Calculated properties

When CoIr4Zr5 [P4/mmm, no. 123] is calculated with PBEsol+DMFT, the largest persistent d-electron local moment in the paramagnet is 0.477 Bohr magnetons, the largest instantaneous d-electron local moment is 1.483 Bohr magnetons and the effective mass enhancement is 1.195. We ran PBEsol+DMFT on Al3Co6MoTi2 [P4/mmm, no. 123] and found that its largest persistent d-electron local moment in the paramagnet is 0.332 Bohr magnetons, its largest instantaneous d-electron local moment is 1.779 Bohr magnetons and its effective mass enhancement is 1.543. We ran PBEsol+DMFT on Mn3P [Cmcm] (remark: not the ground state) and found that its largest persistent d-electron local moment in the paramagnet is 3.134 Bohr magnetons and its largest instantaneous d-electron local moment is 3.393 Bohr magnetons. When LaY2Co4Sn2 [C2/m] is calculated with PBEsol+DMFT, the largest persistent d-electron local moment in the paramagnet is 0.460 Bohr magnetons, the largest instantaneous d-electron local moment is 1.496 Bohr magnetons and the effective mass enhancement is 1.624. When Hf2FeIr3 [Cmmm] (-0.75% uniaxial strain along [001]) is calculated with PBEsol+DMFT, the largest persistent d-electron local moment in the paramagnet is 1.931 Bohr magnetons and the largest instantaneous d-electron local moment is 2.375 Bohr magnetons. We ran PBEsol+DMFT on O8SrTiV2 [P-3, no. 147] (keeping the SrGeV2O8 lattice) and found that its largest persistent d-electron local moment in the paramagnet is 0.050 Bohr magnetons and its largest instantaneous d-electron local moment is 1.474 Bohr magnetons. We ran PBEsol+DMFT on rutile ruthenium oxide and found that its largest persistent d-electron local moment in the paramagnet is 0.674 Bohr magnetons, its largest instantaneous d-electron local moment is 1.670 Bohr magnetons and its effective mass enhancement is 1.692. We ran PBEsol+DMFT on Fe5Pt3 [I-4m2, no. 119] and found that its largest persistent d-electron local moment in the paramagnet is 2.664 Bohr magnetons and its largest instantaneous d-electron local moment is 2.871 Bohr magnetons. When Pt3RhCo6 [P3m1] is calculated with PBEsol+DMFT, the largest persistent d-electron local moment in the paramagnet is 1.362 Bohr magnetons, the largest instantaneous d-electron local moment is 1.820 Bohr magnetons and the effective mass enhancement is 2.557. When CrCo2 [Cm] (at 8 GPa) is calculated with PBEsol+DMFT, the largest persistent d-electron local moment in the paramagnet is 0.288 Bohr magnetons, the largest instantaneous d-electron local moment is 2.013 Bohr magnetons and the effective mass enhancement is 1.488. We ran PBEsol+DMFT on CoSe2Zn [P-4m2, no. 115] and found that its largest persistent d-electron local moment in the paramagnet is 2.831 Bohr magnetons and its largest instantaneous d-electron local moment is 2.869 Bohr magnetons. We ran PBEsol+DMFT on Nb4P5 [I4/m, no. 87] and found that its largest persistent d-electron local moment in the paramagnet is 0.086 Bohr magnetons, its largest instantaneous d-electron local moment is 1.722 Bohr magnetons and its effective mass enhancement is 1.091. When AlTi2C [Cmmm] is calculated with PBEsol+DMFT, the largest persistent d-electron local moment in the paramagnet is 0.186 Bohr magnetons, the largest instantaneous d-electron local moment is 1.609 Bohr magnetons and the effective mass enhancement is 1.200. We ran PBEsol+DMFT on technetium hexafluoride [R-3, no. 148] and found that its largest persistent d-electron local moment in the paramagnet is 0.872 Bohr magnetons and its largest instantaneous d-electron local moment is 1.649 Bohr magnetons. When Al5HfNi2 [I4/mmm, no. 139] (-4.5% (001) biaxial strain) is calculated with PBEsol+DMFT, the largest persistent d-electron local moment in the paramagnet is 0.038 Bohr magnetons, the largest instantaneous d-electron local moment is 0.918 Bohr magnetons and the effective mass enhancement is 1.072. When CrN4TiZr2 [R3m, no. 160] is calculated with PBEsol+DMFT, the largest persistent d-electron local moment in the paramagnet is 1.920 Bohr magnetons and the largest instantaneous d-electron local moment is 2.456 Bohr magnetons. We ran PBEsol+DMFT on Co4CuPd [P-6, no. 174] (uniaxially strained by +0.8% along [11-20]) and found that its largest persistent d-electron local moment in the paramagnet is 1.172 Bohr magnetons, its largest instantaneous d-electron local moment is 1.714 Bohr magnetons and its effective mass enhancement is 3.042. We ran PBEsol+DMFT on Al2CoFe4 [R-3m, no. 166] (at 2 gigapascals) and found that its largest persistent d-electron local moment in the paramagnet is 1.824 Bohr magnetons and its largest instantaneous d-electron local moment is 2.332 Bohr magnetons. When Fe2MnNi5 [I4/mmm, no. 139] (-2% (001) biaxial strain) is calculated with PBEsol+DMFT, the largest persistent d-electron local moment in the paramagnet is 3.299 Bohr magnetons and the largest instantaneous d-electron local moment is 3.509 Bohr magnetons. When Al2FeIr2PdTi2 [P-4m2, no. 115] is calculated with PBEsol+DMFT, the largest persistent d-electron local moment in the paramagnet is 0.591 Bohr magnetons, the largest instantaneous d-electron local moment is 1.759 Bohr magnetons and the effective mass enhancement is 1.457. We ran PBEsol+DMFT on CoMn2Si3 [Cmmm, no. 65] (uniaxially strained by +1.5% along [100]) and found that its largest persistent d-electron local moment in the paramagnet is 1.459 Bohr magnetons and its largest instantaneous d-electron local moment is 2.293 Bohr magnetons. We ran PBEsol+DMFT on AlCo2Cu [P4/mmm, no. 123] and found that its largest persistent d-electron local moment in the paramagnet is 0.689 Bohr magnetons, its largest instantaneous d-electron local moment is 1.498 Bohr magnetons and its effective mass enhancement is 2.152. When MoO2Si [P3m1, no. 156] (at 4 gigapascals) is calculated with PBEsol+DMFT, the largest persistent d-electron local moment in the paramagnet is 0.072 Bohr magnetons, the largest instantaneous d-electron local moment is 1.617 Bohr magnetons and the effective mass enhancement is 1.093. We ran PBEsol+DMFT on CrGaIrRu [R3m, no. 160] (uniaxially strained by +1% along [1-100]) and found that its largest persistent d-electron local moment in the paramagnet is 2.481 Bohr magnetons and its largest instantaneous d-electron local moment is 2.900 Bohr magnetons. We ran PBEsol+DMFT on IrRhSn4 [P4/mmm, no. 123] and found that its largest persistent d-electron local moment in the paramagnet is 0.030 Bohr magnetons, its largest instantaneous d-electron local moment is 1.101 Bohr magnetons and its effective mass enhancement is 1.014. We ran PBEsol+DMFT on LuMnOTe2 [C2/m] and found that its largest persistent d-electron local moment in the paramagnet is 4.267 Bohr magnetons and its largest instantaneous d-electron local moment is 4.335 Bohr magnetons. We ran PBEsol+DMFT on Lu3Co2Zn [P4/mmm] and found that its largest persistent d-electron local moment in the paramagnet is 0.310 Bohr magnetons, its largest instantaneous d-electron local moment is 1.457 Bohr magnetons and its effective mass enhancement is 1.567. We ran PBEsol+DMFT on C6Cr3Ti2W [C2/m, no. 12] (uniaxially strained by -3% along [010]) and found that its largest persistent d-electron local moment in the paramagnet is 0.927 Bohr magnetons, its largest instantaneous d-electron local moment is 2.096 Bohr magnetons and its effective mass enhancement is 1.846. When Fe5MnNi2 [I4/mmm, no. 139] is calculated with PBEsol+DMFT, the largest persistent d-electron local moment in the paramagnet is 2.843 Bohr magnetons and the largest instantaneous d-electron local moment is 3.229 Bohr magnetons. We ran PBEsol+DMFT on epsilon-iron carbide (-1.5% (0001) biaxial strain) and found that its largest persistent d-electron local moment in the paramagnet is 0.991 Bohr magnetons, its largest instantaneous d-electron local moment is 2.011 Bohr magnetons and its effective mass enhancement is 2.371. We ran PBEsol+DMFT on marcasite rhodium pernitride and found that its largest persistent d-electron local moment in the paramagnet is 0.112 Bohr magnetons, its largest instantaneous d-electron local moment is 1.257 Bohr magnetons and its effective mass enhancement is 1.096. When CoIr9Ru2 [P4/mmm, no. 123] (+2.4% (001) biaxial strain) is calculated with PBEsol+DMFT, the largest persistent d-electron local moment in the paramagnet is 0.480 Bohr magnetons, the largest instantaneous d-electron local moment is 1.575 Bohr magnetons and the effective mass enhancement is 1.167.